Calculated properties

Al8SbAs7 [No. 216], C on the As site, ordered-alloy host, Wyckoff position 24g, coordinated by 4 Al atoms (mean bond length 2.47 Å) / DD-RSH-CAM / closest carbon–aluminum distance, charge state -1 2.02 angstrom / C dopant offset from the lattice site at q = -1 0.00 angstrom